{"formula": "W2CoIr3 intermetallic", "sg": "P21/m", "xc": "r2SCAN", "highest magnetic moment on any atom [Bohr magnetons]": 1.22, "FM stabilisation energy against the most favourable competing order [meV per magnetic atom]": -8}
{"formula": "scandium platinum germanide ScPt5Ge", "sg": "I4/mmm", "case": "(001) facet", "xc": "r2SCAN", "surface energy γ [J m-2]": 1.34}
{"formula": "CsHf11Bi3 intermetallic", "sg": "P-3m1", "xc": "r2SCAN", "compression modulus [GPa]": 42}
{"formula": "iridium platinum germanide Ir2PtGe7", "sg": "I4/mmm", "case": "(110) facet", "xc": "r2SCAN", "surface energy γ [J m-2]": 0.76}
{"formula": "Sc3WRu4 intermetallic", "sg": "R-3m", "case": "(10-11) facet", "xc": "r2SCAN", "surface energy γ [J m-2]": 2.50}
{"formula": "hafnium platinum indium antimonide Hf3Pt3In2Sb", "sg": "Imm2", "xc": "r2SCAN", "compression modulus [GPa]": 145}
{"formula": "In5Al7N7", "sg": "P3m1", "xc": "r2SCAN", "formation energy with respect to competing phases [meV atom⁻¹]": 50, "density of states at the Fermi energy [per eV per atom]": 0.12}
{"formula": "GaAl4As5", "sg": "Cmc21", "case": "S on As's site", "xc": "the study of a defect in HSE06 (with r2SCAN+rVV10's lattice and size correction)", "defect acceptor ionization energy E_A − E_V calculated with HSE06 [eV]": 2.04}
{"formula": "Li2TlCa4InO8", "sg": "P2", "case": "(20-1) facet", "xc": "r2SCAN+rVV10", "remark": "a learned potential puts a cut that couldn't be used 0.39 J/m² lower", "CBM depth below vacuum (semi-local functional) [eV]": 3.08, "depth of the valence band maximum below the vacuum level in semilocal DFT [eV]": 5.55}
{"formula": "yttrium bismuth oxide Y3Bi5O12", "sg": "P212121", "xc": "r2SCAN+U", "calculated density [g cm⁻³]": 7.67}
{"formula": "MgHfSi2Te6", "sg": "R3", "case": "neutral magnesium vacancy (V_{Mg}), Mg-rich limit", "xc": "r2SCAN", "energy of formation [eV]": 3.65}
{"formula": "zirconium titanium carbide Zr2TiC3", "sg": "P-3m1", "case": "(10-12) facet", "xc": "the study of adsorption in BEEF-vdW (on RPBE's structures)", "BEEF-vdW ensemble uncertainty in the H adsorption energy [eV]": 0.12, "σ(E_ads) of OH from the BEEF-vdW ensemble [eV]": 0.30, "σ_BEEF-vdW(ΔE_ads(H) − ΔE_ads(OH)) [eV]": 0.36}
{"formula": "copper(I) perrhenate", "sg": "Cmcm", "xc": "r2SCAN", "E_f [eV per atom]": -1.42}
{"formula": "ScRh2Hg2 intermetallic", "sg": "Cmmm", "case": "spin-paired calculation", "xc": "r2SCAN", "atomic volume [A^3/atom]": 18.4}
{"formula": "Y5Pd2Au intermetallic", "sg": "I4/mcm", "xc": "r2SCAN", "compression modulus [GPa]": 71}
{"formula": "RuSbAs", "sg": "Pmn21", "xc": "r2SCAN+rVV10", "compression modulus [GPa]": 147}
{"formula": "C15 HfW2", "case": "(210) facet", "xc": "r2SCAN", "electron work function [eV]": 3.81}
{"formula": "KNi2AlO6", "sg": "P-31m", "xc": "r2SCAN+U", "E_f [eV per atom]": -1.66}
{"formula": "Mo9S2", "sg": "I4/mmm", "xc": "r2SCAN+rVV10", "atomic volume [A^3/atom]": 15.9}
{"formula": "Nd14O20Se", "sg": "P-3", "case": "(12-32) surface", "xc": "r2SCAN+U", "remark": "may be polar", "surface energy γ [J m-2]": 0.98}
{"formula": "lanthanum gallium carbide La3GaC", "sg": "Pnma", "case": "(011) facet", "xc": "r2SCAN", "electron work function [eV]": 2.77}
{"formula": "FeB-type titanium monosilicide", "case": "(210) facet", "xc": "r2SCAN", "adsorption energy of intact CH4 (r²SCAN) [eV]": -0.16}
{"formula": "CsYS2", "sg": "R-3m", "xc": "r2SCAN+rVV10", "compression modulus [GPa]": 47}
{"formula": "indium niobium molybdenum oxide In2Nb3Mo3O12", "sg": "Pmm2", "xc": "r2SCAN", "calculated density [g cm⁻³]": 5.50, "formation energy with respect to competing phases [meV atom⁻¹]": 99, "E_coh [eV per atom]": 5.90, "density of states at the Fermi energy [per eV per atom]": 0.08}